| compound | space group | system | functional | remark | result |
|---|---|---|---|---|---|
| (110)-oriented germanium with hydrogen surface termination outside the reaction site | - | band of the Si-H stretch of SiH2 bonded to C and Ge (2 modes per cell) at the reacting site after the step SiH3CH3(g) → SiH2CH3* + H* (at two bonded surface atoms (bare Ge and bare Ge)), 1.4 nm² cell | rev-vdW-DF2 | not checked against measurements; the product may have lower forms | out-of-plane IR intensity per cell 3.8 km/mol |
| amorphous In-Ga oxide (In:Ga = 1:5) | - | O atom (bonded to 1 In and 2 Ga; 2.56 Å from the defect) at an O vacancy holding one H (charge +1; as H on metal; the missing O was bonded to 1 In and 3 Ga; nearest metals Ga at 2.0 Å, In at 2.3 Å, Ga at 2.4 Å, Ga at 2.9 Å and In at 3.6 Å) | HSE06 on r2SCAN geometries | such values missed their lab check; a learned potential made the glass | ¹⁷O NMR quadrupolar coupling parameter C_Q 5.49 MHz |
| gas-phase dissociative electron attachment e⁻ + InMe3(NH3) → InMe2(NH3)⁻ (as loosely held pieces) + CH3 | - | - | CCSD(T)//ωB97X-D3(BJ) | not checked against measurements | thermochemical threshold at 0 K 1.84 eV |
| amorphous In-Ga-Zn oxide (In:Ga:Zn = 1:2:1) | - | O atom (bonded to 2 Ga and 1 Zn; 3.49 Å from the defect) at interstitial H (charge -1; as a hydroxyl; nearest metals Ga at 2.5 Å, Ga at 2.6 Å, Ga at 2.6 Å, In at 2.7 Å and Ga at 3.4 Å) | DFT (r2SCAN) | not checked against measurements; a learned potential made the glass; metals trap two of the electrons, and in HSE06 such forms are almost never as stable as charge +1; includes a lasting rearrangement of the glass; without the cell's charged background, about 0.2 eV higher per unit of positive charge; with the core hole its sign may differ | initial-state contribution to the O 1s binding energy shift from the average over O atoms in the defect-free film 0.04 eV; initial-state ΔBE(O 1s) vs. the same atom without the defect -0.12 eV |
| amorphous SiO2 surface bearing 4.1 OH groups per nm² | - | reaction O-H* + O-AlMe2* → (O)2AlMe* + CH4 (later ligand exchange; following O-H* + AlMe3 → O-AlMe2* + CH4; the grafted Al is bonded to one O and one OH of the surface), 1.45 nm² cell | transition-state theory on HSE06-D3(BJ)//r2SCAN+rVV10 | r2SCAN+rVV10 missed its lab check on barriers; a higher saddle may lie on the way; one patch of a glass that a learned potential made | log10 of k in 1/s for the activated step at a temperature of 100 °C 5.2; log10 of k in 1/s for the activated step at a temperature of 200 °C 6.7; log10 of k in 1/s for the activated step at a temperature of 300 °C 7.7; log10 of k in 1/s for the activated step at a temperature of 400 °C 8.4 |
| amorphous In-Ga-Zn-O (In:Ga:Zn = 1:4:1) | - | O atom (bonded to 1 In and 2 Ga; 3.01 Å from the defect) at an O vacancy holding one H (charge -1; as H on metal; the missing O was bonded to 1 In and 2 Ga; nearest metals Ga at 1.4 Å, In at 1.9 Å, Ga at 2.1 Å, In at 3.4 Å and Ga at 3.5 Å) | DFT (r2SCAN) | such values missed their lab check; a learned potential made the glass; metals trap two of the electrons, and in HSE06 such forms are almost never as stable as charge +1 | ¹⁷O NMR quadrupolar coupling parameter C_Q 4.31 MHz; η (EFG) 0.70 |
| AlHMe2 adsorbed on bare Mo(110) | - | coverage 0.89 per nm², intact | r2SCAN+rVV10 | this method missed its lab check; partly dissociated, with a bond stretched by over 18%; counts from the monomer, though the vapour can be largely dimers; at best metastable, as a reacted form is lower in r2SCAN+rVV10 | energy of adsorption, negative when adsorption is favorable -2.90 eV |
| (201) PtSi surface | Pnma | outer planes as cut: Si/Pt/PtSi/PtSi at depths of 0.0/0.3/0.6/1.7 Å, axes: 5.7 × 3.6 × 6.0 Å | optB88-vdW//rev-vdW-DF2 | not checked against measurements | surface formation energy 1.65 J/m² |